Computed values

- Fe11MoY [Imm2]: r2SCAN product of resistivity and electron mean free path along the least favourable axis 23.0 ×10⁻¹⁶ Ω m², degree of spin polarization of the current 21 %
- La2PdAuZn4 [Amm2]: r2SCAN product of resistivity and electron mean free path along the least favourable axis 22.7 ×10⁻¹⁶ Ω m²
- Ga2Ru3La [P6/mmm]: r2SCAN product of resistivity and electron mean free path along the least favourable axis 12.8 ×10⁻¹⁶ Ω m², degree of spin polarization of the current 16 %
- Au2SbSe [R-3m]: r2SCAN product of resistivity and electron mean free path along the least favourable axis 12.6 ×10⁻¹⁶ Ω m²